Computed values

When GeSi3O8 in #65 (-0.8% biaxial strain in the (001) plane) is calculated with TPSS, the average electron effective mass is 0.41 m₀.
We ran DFT-PBEsol on CaSrTi2O6 in Pmm2 and found that its average electron effective mass is 0.64 m₀.
When GaAl4P5 in #44 (+1% uniaxial strain along [010]) is calculated with DFT (LDA), the average electron effective mass is 0.33 m₀.
We ran GLLB-SC on Al3B5N8 in #8 (+2% uniaxial strain along [100], other dimensions held) and found that its average electron effective mass is 0.43 m₀.